formula, space group, theory, result
MgHf3Zr2N6, "C2/m, No. 12", r2SCAN, ρλ along the worst axis 28.6 ×10⁻¹⁶ Ω m²
K6Be4O(CO3)6, "R-3, No. 148", r2SCAN, elastic tensor component C15 1.4 GPa
H2O (dihydrogen monoxide), "Cmc2_1, No. 36", r2SCAN+rVV10 shifted to the HSE06 gap, direct absorption onset at α = 1 μm⁻¹ 7.70 eV; calculated E_onset − Eg 0.31 eV; direct absorption onset at α = 10 μm⁻¹ 8.33 eV; optical absorption coefficient for vertical transitions at a wavelength of 589 nm 0.00 per μm; ideal PCE at 0.5 μm absorber thickness (direct transitions only) 0.0 %
WRh4Pt7, "P-1, No. 2", r2SCAN, DOS(EF) 1.23 per eV per atom
Ni2PdGe2, "Pm, No. 6", r2SCAN, ρλ along the worst axis 18.9 ×10⁻¹⁶ Ω m²
buergerite tourmaline NaFe3Al6Si6O21(BO3)3F, -, r2SCAN+U, band-gap shift per unit pressure 9.1 meV/GPa; calculated slope of Eg versus the natural logarithm of volume -1.10 eV; calculated derivative of the smallest direct gap with respect to ln V -1.27 eV; fractional change in magnetic moment per fractional change in volume 0.03; bulk modulus 122 GPa
C12H15NO2, "P2_1, No. 4", r2SCAN+rVV10, m*_DOS (electrons) 4.7 m_e; conduction-band effective DOS at room temperature 2.6e+20 cm⁻³; CB1–CB2 separation 0.23 eV; effective mass of a hole (m*h) 14 m_e; hole DOS effective mass 9.5 m_e; valence band effective density of states Nv at room temperature 7.4e+20 cm⁻³
Ca2ThPuN4, "P2/m, No. 10", r2SCAN, n(Pu 5f) per atom summed over filled states 4.9; occupied Pu 5f band center relative to the valence band maximum -1.18 eV; n(N 2p) per atom summed over filled states 4.2; occupied N 2p band center relative to the valence band maximum -2.01 eV
SrLuCuS3, Cmcm, r2SCAN + SOC, spin splitting ΔEVB 0.00 meV; α (VB spin splitting) 0.00 eV Å; spin splitting of the conduction band 0.00 meV; spin-splitting coefficient αCB 0.00 eV Å
K2AgBr4, "P4/mmm, No. 123", r2SCAN+rVV10, n(K 3p) per atom summed over filled states 6.0; occupied K 3p band center relative to the valence band maximum -12.67 eV; n(Ag 4d) per atom summed over filled states 9.6; occupied Ag 4d band center relative to the valence band maximum -3.87 eV; n(Br 4p) per atom summed over filled states 5.6; occupied Br 4p band center relative to the valence band maximum -2.02 eV
Y2CrFe, "R3m, No. 160", r2SCAN, asymptotic Curie temperature -2660 K
NiRh2, "P4/nmm, No. 129", r2SCAN, cell volume per atom 12.8 Å^3/atom